LDA gives CdSSeZn (space group P3m1, trigonal) (under 4 GPa pressure) (remark: without LO-TO splitting) a top zone-centre optical mode of 367 cm^-1.
PBE predicts that tetragonal O3SrZr (remark: doubtful) has an orientationally averaged effective hole mass (harmonic average) of 2.545 m_e.
r2SCAN predicts that Ga2LiPd (space group Fm-3m, cubic) (under 5 GPa pressure) has a bulk modulus B0 of 121 GPa.
PBE gives CN4Nb3Zr2 (space group Immm, orthorhombic) a formation energy of -1.17 eV/atom.
PBE gives Ge2SbScTe2 (space group P4mm, tetragonal) (under biaxial strain of -1% in the (001) plane) (remark: doubtful) a density of states within about 0.2 eV of the Fermi energy of 0.467 states/eV per atom.
SevenNet-0 (machine-learned potential) predicts that Pt2SSe3 (space group P1, triclinic) (remark: doubtful: it includes the strain energy of another functional's geometry) has a total energy with respect to the Pm-ordered phase of -0.568 meV per atom.
rSCAN gives In2MgO4 (space group I4/mmm, tetragonal) (remark: doubtful: it includes the strain energy of another functional's geometry) a formation energy of -1.75 eV/atom.
PBEsol gives BCoFe (space group Ima2, orthorhombic) (under biaxial strain of +0.8% in the (001) plane) an atomic volume of 8.6 Å³ per atom.
HSE06@PBE gives O4SiSn (space group F222, orthorhombic) (under biaxial strain of -1% in the (001) plane) a calculated band gap Eg of 4.21 eV.
PET-OMAD-S (machine-learned potential) gives CdPbSeTe (space group R3m, rhombohedral) a single-crystal elastic constant C11 of 41.19 GPa, a single-crystal elastic constant C12 of 25.62 GPa, a single-crystal elastic constant C13 of 20.56 GPa, a single-crystal elastic constant C33 of 48.75 GPa and a single-crystal elastic constant C44 of -15.59 GPa.
SevenNet-l3i5 (machine-learned potential) predicts that AlGa4InN6 (space group Cm, monoclinic) has a lowest optical phonon frequency at Γ (imaginary shown as negative) of 129.7 cm^-1.
PBEsol predicts that ScInN2 (space group P-3m1) has a single-crystal elastic constant C13 of 100.2 GPa, a single-crystal elastic constant C33 of 379.7 GPa and a single-crystal elastic constant C44 of 108.9 GPa.
vdW-DF gives Ga2NAs (space group P3m1) (remark: doubtful) an avg. Fermi velocity vF of 3.988 10⁵ m/s.
PBE+D3(BJ) predicts that MoSe2SnTe2 (space group P-6m2, hexagonal) has a density of states within about 0.2 eV of the Fermi energy of 0.325 states/eV per atom.
PBEsol gives Cu2Co3Ni3 (space group P4mm) an atomic volume of 10.6 Å³ per atom.
PET-OMat-S (machine-learned potential) gives Cs2I6PbSn (space group P4/m, tetragonal) a bulk modulus B0 of 15 GPa.
PBEsol gives Cu2MgSnTe4 (space group I-4, tetragonal) (-1% uniaxial deformation along [001]) a strain energy per atom of 0.300 meV per atom and a uniaxial stress σ (positive in tension) of -0.304 GPa.
MS2 predicts that Ba2O6TaTi (space group P4/mmm, tetragonal) (under biaxial strain of +2% in the (001) plane) has a density of states within about 0.2 eV of the Fermi energy of 0.241 states/eV per atom.
PBE+D3(BJ) predicts that GeSn5N8 (space group Pm) (remark: doubtful: the gap is so narrow that the bands may be inverted) has an electron effective mass of 0.13 m_e.
RPBE gives Be2CLi2Te (space group P4mm, tetragonal) (remark: doubtful: it includes the strain energy of another functional's geometry) a formation energy of -0.01 eV/atom.
PBEsol+U gives HfZr2TiS8 (space group P-42m) an electron effective mass of 0.28 m_e.
SevenNet-l3i5+D3(BJ) (machine-learned potential) predicts that ClPZn2 (space group P3m1, trigonal) (under biaxial strain of +2% in the (0001) plane) has a strain energy per atom of 6.186 meV per atom and a mean in-plane stress (negative in compression) of 2.104 GPa.
r2SCAN+rVV10 predicts that a sheet of LaOBiS2 (+1% biaxial strain in its plane) has an ionization energy of 5.51 eV.
PBEsol gives Mg3STe2 (space group P3m1, trigonal) a static εr of 8.0.
Stillinger-Weber (force field) predicts that SSeZn2 (space group P3m1, trigonal) (under biaxial strain of +3% in the (0001) plane) has an atomic volume of 22.2 Å³ per atom.
PBE gives Co2NiSi3Ti3 (space group Amm2, orthorhombic) (under biaxial strain of +2.25% in the (001) plane) a density of states within about 0.2 eV of the Fermi energy of 0.764 states/eV per atom, a strain energy per atom of 13.26 meV per atom and a mean in-plane stress (negative in compression) of 7.110 GPa.
LDA gives GeMgN2 (space group P-6m2, hexagonal) (remark: doubtful) a density of states within about 0.2 eV of the Fermi energy of 0.091 states/eV per atom.
AM05 predicts that CGe2PbSi2 (space group P3m1, trigonal) has an atomic volume of 18.3 Å³ per atom.
SevenNet-l3i5 (machine-learned potential) predicts that TiSiO4 (space group Pnc2) (-3% biaxial strain in the (001) plane, other dimensions held) has a strain energy per atom of 32.43 meV per atom and a mean in-plane stress (negative in compression) of -20.28 GPa.
PBE predicts that C3TiV2 (space group P-3m1, trigonal) has a density of states within about 0.2 eV of the Fermi energy of 0.449 states/eV per atom.
PBE predicts that a two-dimensional crystal of O2Sn has an ionization energy of 8.73 eV.
LDA predicts that a two-dimensional crystal of Se4SnTi (isotropic in-plane strain of +0.75%) has a density of states within about 0.2 eV of the Fermi energy of 0.215 states/eV per atom, a strain energy per atom of 1.128 meV per atom and an avg. in-plane σ2D (tension > 0) of 0.604 N/m.